Q: What does r2SCAN+rVV10 give for a surface Ni atom (bonded to 6 Al and 4 Ni; 0.2 Å below the surface's top heavy atom; one of 8 alike) of bare NiAl(110)?
A: The shortest bond length Ni-Al is 2.38 Å, the longest bond length Ni-Al is 2.48 Å, the shortest bond length Ni-Ni is 2.79 Å and the longest bond length Ni-Ni is 2.86 Å.